an O vacancy near the interface of amorphous Al2O3 on amorphous SiO2, 4.7 Å into the amorphous SiO2 from interface 1, at a site bonded to 2 Si, Fermi level at the VBM of amorphous Al2O3, against O2 molecules
functional: HSE06
remark: one site in one model; the carrier is trapped on other atoms nearby; its rebonding leaves an atom further out short of a bond; not checked against measurements
formation energy, charge state +1: 4.11 eV

polar Pca2₁ HfO2 containing Nd on 6.25% of cation sites together with compensating O-site vacancies on 1.56% of O sites, clamped to the polar phase's (111) plane at 0% biaxial strain, in its own lowest orientation, one quasi-random Hf30Nd2O63 cell
functional: HSE06 on r2SCAN+rVV10 geometries
remark: not checked against measurements; 4f levels left out
shift of the highest occupied level from its position in the polar Pca2_1 film, using anion alignment: 0.00 eV
lowest unoccupied level relative to that of the polar Pca21 film, aligned at the anions: 0.00 eV

Cu2O(111) (clean surface), surface Cu atom (bonded to H and O; 1.0 Å below the adsorbate-free surface's top heavy atom; one of 2 alike) beside reacted SiH4 (split into SiH3 (on Cu and O) and H (on Cu)), coverage 0.81 per nm²
functional: r2SCAN+rVV10
remark: another termination may be more stable; the surface is metastable, as it has a lower form; includes a rearrangement of the slab; other products may be lower
bonded Cu–H distance: 1.72 angstrom
bonded Cu–O distance: 1.90 angstrom

Zn2SiO4 in non-crystalline form, reaction Si-O + HCl → Si-Cl + H-O of one molecule with one Si-O bond, at one 1.61 Å bond picked for a low transition state, with the attacked Si bonded to 4 O, and the leaving O to 1 Si and 2 Zn at angles of 100° and 163° to the bond
functional: rev-vdW-DF2 on r2SCAN+rVV10 geometries
remark: the same calculation in r2SCAN+rVV10 missed its lab check on reaction energies; a learned potential made the glass; other bonds change too; the search is unsure in glasses with a metal; the molecule splits at another bond first
energy change on reaction, starting from the free gas and the gas-free glass (negative when favoured): 0.77 eV

a free-standing (001) film of 6 cation layers cut from antipolar orthorhombic (Pbca) ZrO2, indexed on a 10.1 × 5.3 × 5.1 Å cell, bare, doped with 1 Ge for Zr per 53 Å² cell, dopants in the second cation layer
functional: r2SCAN+rVV10
remark: not checked against measurements; the k-mesh can miss a band edge
IE (dopant-side face): 7.65 eV
IP (far surface): 6.68 eV
electron affinity of the surface near the dopants: 4.07 eV
E_EA at the face opposite the dopant side: 3.11 eV
calculated band-gap energy (counting any surface states): 3.58 eV

monoclinic HfO2 in P21/c, Ca on Hf's site next to Nb on Hf's site, charge -2, spin 1/2, about C1 symmetry, nucleus: O with 1 Hf at 1.98 Å, 1 Nb at 1.99 Å and 1 Ca at 2.33 Å, 1.99 Å from the atom with the most spin
functional: r2SCAN on HSE06 geometries
Voronoi atomic spin population ρ: 0.044 electrons

free-standing (10-11) La2O3 slab (hexagonal, P-3m1) comprising 6 cation layers, indexed on a 3.9 × 3.9 × 6.1 Å cell, 2×1 cell, with 3 H2O taken up on each face per 55 Å² cell
functional: one-shot HSE06 on r2SCAN+rVV10 orbitals and geometries
remark: not checked against measurements
ΔE relative to bulk P-3m1 hexagonal phase and free H2O (0 K): -117.1 meV per cation

the reaction SiH3OC(CH3)(CHC(CH3)(O))* → acac* + SiH3* on Ni/Si-terminated NiSi(010) (axes b < a < c), acac: acetylacetonate
functional: harmonic transition-state theory on rev-vdW-DF2
remark: this method missed its lab check on barriers; a pose with a barely broken bond is lower
common logarithm of the rate constant of the back reaction in s⁻¹ per site, at 300 °C and unit coverages: 3.0

amorphous In-Ga-Zn oxide (In:Ga:Zn = 1:3:6), In atom (bonded to 5 O at 2.02 to 2.20 Å), defect-free, quenched sample 7
functional: r2SCAN with semicore states
remark: such values missed their lab check, which had only other elements; a learned potential made the glass
¹¹⁵In nuclear quadrupole coupling constant (C_Q): 180 MHz

Cd substituting for Ti at the (11-21)[1-100] symmetric tilt grain boundary in hcp Ti, one Cd atom per 0.25 nm² of boundary, pulled along its normal at 0 K with the lateral lattice held, 36-site bicrystal 5.1 Å across at its narrowest with boundaries 13 Å apart, strain counted from the clean bicrystal's length, tension positive
functional: r2SCAN
remark: a lower structure of the boundary may exist; the cell's two boundaries interact; the boundary hardly binds this guest, so it's unlikely to reach this coverage
normal traction at 0% strain: -0.3 GPa
normal traction at 3% strain: 4.7 GPa
normal traction at 6% strain: 8.7 GPa
normal traction at 9% strain: 11.3 GPa
normal traction at 12% strain: 13.0 GPa
normal traction at 15% strain: 14.6 GPa

zinc-blende BP in F-43m, interstitial Ta, charge +1, no free-carrier scattering, 1e20 defects/cm³
functional: HSE06 (partly with r2SCAN force constants) + T-matrix and Boltzmann transport
remark: the same calculation in r2SCAN missed its lab check on dopants that give free carriers; from a small supercell, whose images affect the defect strongly
mean phonon scattering rate at 1.5 THz due solely to defect-induced IFC changes: 1.2 ns⁻¹
mean phonon scattering rate at 2 THz due solely to defect-induced IFC changes: 4.4 ns⁻¹
mean phonon scattering rate at 3 THz due solely to defect-induced IFC changes: 39 ns⁻¹
mean phonon scattering rate at 4 THz due solely to defect-induced IFC changes: 190 ns⁻¹
mean phonon scattering rate at 6 THz due solely to defect-induced IFC changes: 200 ns⁻¹
mean phonon scattering rate at 8 THz due solely to defect-induced IFC changes: 220 ns⁻¹

clean (0001) surface of β-Si3N4, C atom (bonded to O and Co, and to N of the surface; one of 2 alike) of intact adsorbed CoCp(CO)2, coverage 0.67 per nm²
functional: PBEsol ΔSCF on r2SCAN+rVV10 geometries
remark: not checked against measurements; the surface is metastable, as it has a lower form; less sure, as electrons probably drifted into a level that the hole pulls down
core-level C 1s binding-energy shift (relative to C bonded to O and Co in gaseous CoCp(CO)2): -0.14 eV

amorphous In-Zn oxide (In:Zn = 1:5), O atom (bonded to 4 Zn; 2.98 Å from the defect) (the lower in coupling of 2 such) at interstitial H (charge -1; as a hydroxyl; nearest metals Zn at 2.3 Å, Zn at 2.5 Å, Zn at 2.5 Å, Zn at 2.5 Å and In at 2.8 Å)
functional: HSE06 on r2SCAN geometries
remark: such values missed their lab check; a learned potential made the glass; it may ionize in a larger cell; metals trap two of the electrons, and in HSE06 such forms are almost never as stable as charge +1; includes a lasting rearrangement of the glass
¹⁷O quadrupolar coupling constant C_Q: -2.90 MHz

amorphous In-Zn oxide (In:Zn = 1:2), Zn atom (bonded to 4 O and 1 H; to 4 O without the defect; 1.96 Å from the defect) at interstitial H (charge -1; as H on metal; nearest metals Zn at 1.7 Å, Zn at 2.0 Å, In at 2.0 Å, In at 2.8 Å and Zn at 3.3 Å)
functional: r2SCAN
remark: not checked against measurements; a learned potential made the glass; it may ionize in a larger cell; usually not the lowest form at this charge; without the cell's charged background, about 0.2 eV higher per unit of positive charge; with the core hole its sign may differ
initial-state zinc 1s core-electron binding energy minus its mean value in the film without defects: -0.55 eV
initial-state ΔBE(Zn 1s) vs. the same atom without the defect: -0.20 eV

N_O near the Al2O3/GaN(0001) interface, 1.1 Å into the amorphous Al2O3 from interface 1, the Ga face, (0001), of GaN against Al2O3, at a site bonded to 2 Al + 1 Ga
functional: HSE06
remark: one site in one model; a metastable level; includes a wider rearrangement of the stack; its depth differs with its charge; this method missed its lab check
E_t − E_v (+2/+1), GaN: 0.95 eV
distance below the GaN CBM of the Fermi level at which charge states +2 and +1 have equal formation energy: 2.26 eV
+2/+1 CTL referenced to the VBM of amorphous Al2O3: 1.49 eV
(+2/+1) charge transition level below the CBM of amorphous Al2O3: 3.95 eV

Pb2ZrTiO6 in R3m, Sr on Ti's site
functional: r2SCAN
remark: this charge state isn't settled
nearest-neighbour Sr–O distance, charge state +2: 2.26 angstrom
displacement of Sr from the lattice site in charge state +2: 0.09 angstrom
nearest-neighbour Sr–O distance, charge state -2: 2.27 angstrom
displacement of Sr from the lattice site in charge state -2: 0.09 angstrom

acidic hydrolysis of Si(SiH3)3–Br (a cluster model for Si after halogen-based etching) at its Si–Br bond by H3O⁺ in water, 6 further explicit waters, etchant at 1 mol/L, associative path
functional: LC-ωPBE-D3(BJ)/SMD//B3LYP-D4
remark: this method missed its lab check; probably too high, as the hydronium must stay beside the bond
Gibbs free energy of association of the separated reactants into the reactant complex at 25 °C: 33.0 kJ/mol
ΔG‡(TS1) relative to separated reactants (Si–O formation + 2 H transfers, 25 °C): 34.4 kJ/mol
free energy ΔG of the reaction intermediate referenced to infinitely separated reactants (adduct, 25 °C): 31.5 kJ/mol
free energy of the second transition state (Si–Br bond breaking and hydrogen transfer) with respect to the isolated reactants at 25 °C: 39.6 kJ/mol
free energy of the product complex with respect to the isolated reactants at 25 °C: 26.8 kJ/mol

the product complex of the gas-phase abstraction Cu(dmap)2 + OH → Cu(CH3N(CH3)CHCH(CH3)O)(dmap) + H2O, singlet; dmap: 1-dimethylamino-2-propoxide
functional: ωB97M-V//ωB97X-D3(BJ)
remark: not checked against measurements
enthalpy change from the free reactants at 298 K: -181.9 kJ/mol

antimonselite (antimony triselenide), point defect Sc_Sb, on the 4c site with 5 Se neighbours at a mean 2.84 Å
functional: r2SCAN+rVV10 with HSE06 band edges
remark: a charge may not be stable; a further charge may be stable
most positive stable charge: 2 e
q_min (lowest stable charge state): 0.00 e

In-Ga-Zn oxide (amorphous, 3:1:1 metal atomic ratio), O atom (bonded to 4 In; 2.63 Å from the defect) at an O vacancy with one H 2.2 Å away (charge -1; as H on metal; the missing O was bonded to 4 In; the metals nearest to the vacant site are In at 1.8 Å, In at 2.0 Å, In at 2.4 Å, In at 2.6 Å and In at 3.7 Å)
functional: LAK on r2SCAN geometries
remark: such values missed their lab check; a learned potential made the glass; it may ionize in a larger cell; metals trap two of the electrons, and in HSE06 such forms are almost never as stable as charge +1
¹⁷O quadrupolar coupling constant C_Q: 2.50 MHz

clean iridium (111) surface, ordered monolayer of the thiol C6H6S (R-SH → RS* + ½ H2, R = phenyl), 4.49 molecules per nm², 2 per cell
functional: r2SCAN+rVV10 on rev-vdW-DF2 geometries
remark: not checked against measurements; a thicker slab probably binds a little more strongly
grafting energy per molecule from the vapour onto the ungrafted surface (favourable when negative): -1.92 eV

SiF3CH3(ads) → SiF2CH3(ads) + F(ads) on Si-terminated Mo5Si3(110)
functional: rev-vdW-DF2
remark: this method missed its lab check
barrier height from the adsorbed reactant to the transition state: 0.99 eV
apparent activation barrier, referenced to the gas-phase reactant: 0.68 eV

(2×1) Ge(100) with H on every dimer atom, one each, etch step (*Ge)2(*GeH)GeCl + Cl(g) → (*Ge)2GeCl2 + *GeH• (Cl• breaking the Ge-Ge dimer bond), 1.28 nm² cell
functional: HSE06-D3(BJ)//r2SCAN+rVV10
remark: not checked against measurements; without the halogen atom's spin-orbit coupling
energy of the product relative to the separated reactants: -1.87 eV

reaction of the F⁻ anion with the silicon nitride model compound Si(NH2)3-NH2 to break the Si–N bond under aqueous conditions, 4 further explicit waters, etchant at 1 mol/L, associative path
functional: r2SCAN-D4/SMD//B3LYP-D4
remark: this method missed its lab check; the change with temperature is unreliable; ωB97M-V's Si-N barriers are far below those from measured etch rates
log₁₀(k_TST/s⁻¹) per bond (80 °C, [etchant] = 1 M): 4.3

(10-10) surface of AlN capped with one OH on each top-layer Al and one H on each top-layer N, etch step *NH + HF(g) → F (on 1 Al) + *NH-H (HF splitting its H-F bond), 0.93 nm² cell
functional: transition-state theory on r2SCAN+rVV10
remark: not checked against measurements; the surface is metastable, as it has a lower form
log10 of the reaction rate per free site (s⁻¹) from the gas at 1 Torr and 250 °C: -7.6
log10 of the reaction rate per free site (s⁻¹) from the gas at 1 Torr and 600 °C: -3.7
base-10 logarithm of the forward rate constant in s⁻¹ at 25 °C, with the adsorbed state as the initial state: -17.2
base-10 logarithm of the forward rate constant in s⁻¹ at 250 °C, with the adsorbed state as the initial state: -4.6
base-10 logarithm of the forward rate constant in s⁻¹ at 600 °C, with the adsorbed state as the initial state: 2.1

fluorinated beta-Ga2O3(010), 11.6 F/nm², ligand transfer F* + TiCl4 → Cl* + TiFCl3, which hands Cl to a top Ga atom (originally bonded to 3 F and 2 O), 1.37 nm² cell
functional: RPBE//r2SCAN+rVV10
remark: r2SCAN+rVV10 missed its lab check on barriers; a higher saddle may lie on the way; a lower path may exist; a more strongly bound state lies off this path; the saddle may be that of another motion; the surface is metastable, as it has a lower form
overall energy barrier, desorption included (largest energy rise from any state to any later state): 0.27 eV

a shorted capacitor of polar (Pca21) Hf0.5Zr0.5O2 (001) between O-ended RuO2(100) electrodes, 8 cation planes thick, ordered alloy, rutile RuO2 strained to fit the film, abrupt single-domain model, polarization counted from cubic fluorite, with 1/2 O removed for each outermost cation at its top interface, polarized toward the top interface, polarity named as it started, planes counted from the interface that the polarization points away from
functional: r2SCAN+rVV10
remark: not checked against measurements; the film didn't stay uniform, so its phase and any polarization are only the starting ones; the relaxation didn't fully converge; an electrode reconstructed
plane-resolved DOS at E = E_F in cation plane no. 1: 0.046 per eV per cation
plane-resolved DOS at E = E_F in cation plane no. 2: 0.0021 per eV per cation
plane-resolved DOS at E = E_F in cation plane no. 3: 0.00016 per eV per cation
plane-resolved DOS at E = E_F in cation plane no. 4: 1.5e-05 per eV per cation
plane-resolved DOS at E = E_F in cation plane no. 5: 1.5e-05 per eV per cation
plane-resolved DOS at E = E_F in cation plane no. 6: 0.00015 per eV per cation

the reactant complex of the gas-phase ligand exchange SiH2(CH3)(N(CH3)2) + Al(CH3)3 → SiH(CH3)2(N(CH3)2) + AlH(CH3)2, singlet
functional: r2SCAN-D4//ωB97X-D3(BJ)
remark: not checked against measurements
enthalpy change from the free reactants at 298 K: -98.2 kJ/mol

zeta-niobium(V) oxide, point defect B_Nb, in the growth that favours it most, with chemical potentials relative to the elements of -5.01 eV for B and -7.36 eV for Nb
functional: r2SCAN with HSE06 band edges
remark: not checked against measurements
formation energy (charge +3, Fermi level at VBM): -0.67 eV
formation energy (charge +2, Fermi level at VBM): 0.34 eV
formation energy (charge +1, Fermi level at VBM): 2.07 eV
formation energy (charge 0, Fermi level at VBM): 4.13 eV
formation energy (charge -2, Fermi level at VBM): 7.16 eV
defect formation energy with E_F halfway between the VBM and CBM: 3.10 eV

a 4-atom Rh cluster on bare RuO2(110), lowest form found, unreacted with the surface
functional: r2SCAN+rVV10
remark: this method missed its lab check; the intact adatom is only metastable; the slab's magnetism may be an artefact; its magnetic state differs between methods
binding energy per atom relative to isolated adatoms (positive = bound): 1.04 eV
reaction energy for cluster(N) → cluster(N−1) + isolated adatom, all adsorbed: 1.63 eV

gas-phase dissociative ionization e⁻ + SnMe3(OMe) → SnMe2(OMe) + CH3⁺ + 2 e⁻
functional: CCSD(T)//ωB97X-D3(BJ)
remark: not checked against measurements
thermodynamic threshold (T = 0 K): 12.78 eV

6-layer MoS2 in the AbA–BcB–CaC–AbA–CaC–AbA stacking order (bottom to top), sites lettered from the bottom, anions in capitals
functional: LDA
remark: not checked against measurements
atom-averaged electrostatic potential of layer 2 minus that of layer 1 (counting from the bottom): -69.0 mV
atom-averaged electrostatic potential of layer 3 minus that of layer 2 (counting from the bottom): -83.1 mV
atom-averaged electrostatic potential of layer 4 minus that of layer 3 (counting from the bottom): -80.1 mV
atom-averaged electrostatic potential of layer 5 minus that of layer 4 (counting from the bottom): 78.9 mV
atom-averaged electrostatic potential of layer 6 minus that of layer 5 (counting from the bottom): -95.1 mV